First-principles data

Crystal & System & Theory & Remark & Intensity-weighted harmonic frequency ΣI_iω_i/ΣI_i [1/cm] & ν̃_harm with H replaced by ²H [1/cm] \\
\hline
a-SiO2 (4.1 OH/nm²) & band of the Si-O stretch of OH bonded to Si (mixed with the motion of the slab's own bonds; 4 modes per cell) at the reacting site before the step O-H* + SiMe3(OMe) → O-SiMe2(OMe)* + CH4, A_cell = 1.5 nm² & r²SCAN+rVV10 & such values missed their lab check in r2SCAN+rVV10; one small patch, and a learned potential made the glass & 972 & 960 \\